Simulation summary

* cubic Ca3AlO (#221): SevenNet-0 (machine-learned potential) energy of formation -1.3 eV per atom
* tetragonal Hf3VC4 (#139): r2SCAN+SOC energy of formation -0.9 eV per atom
* hexagonal Ti4O2PSe (#187): MACE-MPA-0 (machine-learned potential) energy of formation -1.7 eV per atom
* Sr2H2O2ClBr (P3m1): HSE06 hybrid DFT energy of formation -2.2 eV per atom
* hexagonal Mg2TaAlB8 (#191): GGA-PBEsol energy of formation -0.3 eV per atom
* tetragonal MgGa2Ge2 (#139): r2SCAN meta-GGA energy of formation 0.2 eV per atom
* Ti3Zr3Au2 (R32): HSE06 hybrid DFT (remark: doubtful: it includes the strain energy of another functional's geometry) energy of formation -0.3 eV per atom
* rhombohedral Be3Zn2Te5 (#160): r2SCAN+rVV10 energy of formation -0.5 eV per atom